DFT results

hydrogenated amorphous SiC with 42 atomic percent hydrogen (simulated as Si40C44H60), reaction Si-CH3 + H2S → Si-SH + CH4 of one molecule with one Si-CH3 bond, at one 1.88 Å bond picked as typical, with the attacked Si bonded to 4 C, and the leaving C to 3 H and 1 Si at angles of 106°, 108° and 120° to the bond by PBE0-D3(BJ) on r²SCAN+rVV10 geometries (remark: the same calculation in r2SCAN+rVV10 missed its lab check on reaction energies; the glass is a bond-switching model) -> net reaction energy (zero at infinitely separated molecule and glass, byproduct evolved as free gas, exothermic negative) -0.92 eV
elementary step CH3Cl* → CH3* + Cl* on the Al/Cu-terminated η2-CuAl(001) surface, with cell axes ordered b < c < a by rev-vdW-DF2 (remark: not checked against measurements) -> reaction energy E_rxn, non-interacting separate adsorbates -2.19 eV
the reaction RuCp2* → Ru(Cp)* + (Cp)* on Al/Ru-terminated RuAl(110) by r²SCAN+rVV10//rev-vdW-DF2 (remark: this method puts whole depositions too far uphill; the slab's lower magnetic state isn't used) -> reaction energy E_rxn, non-interacting separate adsorbates -2.12 eV
the reaction MoOF4* → MoOF3* + F* on Mo(110) precovered with 10.7 O per nm², 1.12 nm² cell by optB88-vdW//rev-vdW-DF2 (remark: this method puts whole depositions too far uphill; the layer rearranges into a higher form than its reference, and a lower one may exist; an adsorbed state may be short-lived; the layer has a lower arrangement that the search missed) -> reaction energy E_rxn, non-interacting separate adsorbates -0.79 eV
elementary step CH3CH2I* → CH2CH2I* + H* on CH2CHCH2-covered Rh(111) with 3.0 preadsorbed CH2CHCH2 per nm², 1.01 nm² cell by optB88-vdW//rev-vdW-DF2 (remark: not checked against measurements; the layer rearranges into a higher form than its reference, and a lower one may exist; an adsorbed state may be short-lived) -> reaction energy E_rxn, non-interacting separate adsorbates 0.45 eV
reaction Zr(CH3)2Cp2* → Zr(CH3)2(Cp)* + (Cp)* on Si-terminated ZrSi2(021) (axes c < a < b) by RPBE//rev-vdW-DF2 (remark: this method puts whole depositions too far uphill) -> reaction energy E_rxn, non-interacting separate adsorbates 0.25 eV
reaction SiH3CH3* → SiH2CH3* + H* on Si-terminated IrSi(011) (axes b < a < c) precovered with 4.4 PF3 per nm², 1.57 nm² cell by RPBE//rev-vdW-DF2 (remark: not checked against measurements) -> reaction energy E_rxn, non-interacting separate adsorbates 0.24 eV
AlH3* → AlH2* + H* on the Al-terminated D0₂₃ ZrAl3(110) surface by r²SCAN+rVV10//rev-vdW-DF2 (remark: this method puts whole depositions too far uphill) -> reaction energy E_rxn, non-interacting separate adsorbates 0.20 eV
hydroxylated (111) surface of bixbyite-type Y2O3, bearing 3.1 bridging OH groups per square nanometre, reaction O-H* + Ti(NMe2)4 → O-Ti(NMe2)3* + HNMe2 (first ligand exchange), 1.94 nm² cell by RPBE//r²SCAN+rVV10 (remark: not checked against measurements) -> overall reaction energy, from separated reactants to separated products -0.14 eV, reaction energy to the adsorbed product state, referenced to the separated reactants, before desorption 0.05 eV, desorption energy E_des (gaseous product) -0.19 eV
the reaction CH3C(O)2CHC(CH)O* → CH3C(O)2CHC(C)O* + H* on Ir(100) by RPBE//rev-vdW-DF2 (remark: not checked against measurements) -> reaction energy E_rxn, non-interacting separate adsorbates -0.16 eV
hydroxylated hexagonal La2O3(0001) (10.0 OH nm⁻²), reaction OH* + phenol → OPh* + H2O (surface group's replacement), 1.20 nm² cell by HSE06-D3(BJ)//r²SCAN+rVV10 (remark: not checked against measurements; the product isn't quite the equation's) -> overall reaction energy, from separated reactants to separated products -0.79 eV, reaction energy to the adsorbed product state, referenced to the separated reactants, before desorption -1.47 eV, desorption energy E_des (gaseous product) 0.68 eV
hydrogen-passivated Si0.5Ge0.5(100)-2×1 surface with a single H bonded to every dimer atom, etch step (*Si)GeF3 + HF(g) → *SiH + GeF4(g) (HF breaking the last Ge-Si back bond; once the site has reacted with 2 HF), at the Ge that starts bonded to F at 1.73, F at 1.75, F at 1.75 and Si at 2.39 Å, whose 2.39 Å bond breaks, 1.22 nm² cell by RPBE//r²SCAN+rVV10 (remark: not checked against measurements; may include the relief of strain in an etched pit; one random arrangement of the alloy) -> energy of the separated products relative to the separated reactants -0.33 eV, E(adsorbed products) − E(separated reactants) -0.10 eV, desorption energy E_des of the volatile product -0.23 eV
the reaction Ti(N(CH3)2)3(Cp)* → Ti(CH3NCH2)(N(CH3)2)2(Cp)* + H* on Si/Ti-terminated C54-TiSi2(131) (axes a < b < c) by rev-vdW-DF2 (remark: this method puts whole depositions too far uphill; an adsorbate's ring lies on the surface, and has nearly left its metal; a bond is so stretched that an adsorbate may be little more than its pieces) -> reaction energy E_rxn, non-interacting separate adsorbates -0.46 eV
amorphous Si2N2O with 1.7 × 10¹⁴ NH2/cm², 3.4 × 10¹⁴ OH/cm² and 3.4 × 10¹⁴ NH/cm², etch step (*N)(*O)2SiF + H2O(g) → (*N)(*O)SiF(OH) + *OH (H2O breaking the Si-O back bond), at the Si that starts bonded to F at 1.59, O at 1.62, O at 1.62 and N at 1.70 Å, whose 1.62 Å bond breaks, 1.18 nm² cell by r²SCAN+rVV10 (remark: not checked against measurements; its edge-sharing tetrahedra may be unusually reactive; one patch of a glass that a learned potential made; one site of one small amorphous model; the surface is metastable, as it has a lower form) -> E_rxn (product minus isolated reactants) -0.22 eV
CH3O* + SiI* formation from SiIOCH3* on the (210) plane of HfSi with a terminating Si layer (unit cell edges b < c < a) by rev-vdW-DF2 (remark: not checked against measurements) -> reaction energy E_rxn, non-interacting separate adsorbates 0.06 eV
Si(100)-(2×1) slab fully F-capped at the dimers, one F per dimer atom, etch step F(g) → F (on the site's own Sn), with none of the surface's bonds parted (the first reaction of F• near the Sn-Si back bond of (*Si)2SnF2; once the site has reacted with 1 F2; Sn in place of the reacting Si atom), 1.18 nm² cell by RPBE//r²SCAN+rVV10 (remark: not checked against measurements; its electronic state is in doubt) -> energy change from the separated reactants to the product -3.07 eV
surface reaction SiH3SiH2SiH2(a) → SiH3SiH2(a) + SiH2(a) on NiSi(010) terminated by both Ni and Si atoms (cell with b < a < c) by RPBE//rev-vdW-DF2 (remark: not checked against measurements; an adsorbate has partly split) -> reaction energy E_rxn, non-interacting separate adsorbates -0.69 eV
reaction Mo(CO)* → Mo* + CO* on Mo/Si-terminated tetragonal MoSi2(110) by r²SCAN+rVV10//rev-vdW-DF2 (remark: this method puts whole depositions too far uphill) -> reaction energy E_rxn, non-interacting separate adsorbates 0.02 eV
a-Al3O3N, reaction Al-O + NH3 → Al-NH2 + H-O of one molecule with one Al-O bond, at one 1.98 Å bond picked for a low transition state, with the attacked Al bonded to 4 O and 1 N, and the leaving O to 3 Al at angles of 89° and 138° to the bond by r²SCAN on r²SCAN+rVV10 geometries (remark: the same calculation in r2SCAN+rVV10 missed its lab check on reaction energies; a learned potential made the glass; other bonds change too; the search is unsure in glasses with a metal; the attacked bond doesn't fully break) -> reaction energy ΔE referenced to the isolated molecule and the bare glass, negative if favorable 0.74 eV
loss of one H atom from adsorbed SiH3OCH(CH3)2 to the Si/Ti-terminated Ti5Si3(0001) surface, leaving SiH2OCH(CH3)2* and H* by RPBE//rev-vdW-DF2 (remark: not checked against measurements; the program warned about an electronic state) -> reaction energy E_rxn, non-interacting separate adsorbates -0.95 eV
bond scission of adsorbed CH3NCCH2 that gives CH3N* and CH2C* on the Al-terminated (10-11) surface of Ni2Al3 by rev-vdW-DF2 (remark: not checked against measurements) -> reaction energy E_rxn, non-interacting separate adsorbates -0.52 eV
SiO2(101) (α-cristobalite, 4.9 single silanols/nm²), reaction La-O-H* + SiH(NMe2)3 → La-O-SiH(NMe2)2* + HNMe2 (next cycle's ligand exchange; following O-H* + LaCp3 → O-La(C5H5)2* + CpH and then O-La(C5H5)2* + H2O → O-La(C5H5)(OH)* + CpH and then O-La(C5H5)(OH)* + H2O → O-La(OH)2* + CpH; the grafted La is bonded to two O and two OH of the surface), 1.63 nm² cell by rev-vdW-DF2//r²SCAN+rVV10 (remark: not checked against measurements; the by-product is still bonded; the reference surface relaxed to a lower form; the starting fragment isn't quite the equation's) -> ΔE_rxn from separated reactants to products still adsorbed on the surface -1.47 eV, desorption energy of the gaseous byproduct 0.59 eV
hydroxylated α-Al2O3(0001), with 15.3 bridging OH per nm², reaction O-H* + O-Si(SiCl3)Cl2* → (O)2Si(SiCl3)Cl* + HCl (later ligand exchange; following O-H* + Si2Cl6 → O-Si(SiCl3)Cl2* + HCl; the grafted Si is bonded to one O and two OH of the surface; SiCl3 = trichlorosilyl), 1.37 nm² cell by r²SCAN+rVV10 (remark: not checked against measurements) -> reaction energy including product desorption, at the best site found 0.68 eV
amorphous-phase HfO2, θ(F) = 6.7 nm⁻², etch step *HfF5 + *O + HF(g) + HF(g) → *HfF5-F + *O-H + HF(g) (HF splitting its H-F bond over HfF5 and O, with a second HF as the proton's relay), at a site where one Hf atom starts bonded to F at 1.89, F at 2.06, F at 2.09, F at 2.15, F at 2.16, O at 1.96 Å, 1.19 nm² cell by r²SCAN+rVV10 (remark: not checked against measurements; an adsorbed atom ends beneath the surface; one patch of a glass that a learned potential made; one site of one small amorphous model; the surface is metastable, as it has a lower form) -> ΔE_rxn (separated reactants → separated products, most favourable site found) -0.89 eV